Calculated properties

crystal & symmetry & theory & result \\
\hline
orthorhombic Zr$_3$AlC & Cmcm, orthorhombic & DFT (PBEsol) & shear modulus G 84 GPa; E-modulus 207 GPa \\
monoclinic TlBiF$_4$(001) surface & P2$_1$/m, monoclinic & r2SCAN+rVV10 & EA (semi-local DFT) 2.19 eV; semilocal IP 6.25 eV \\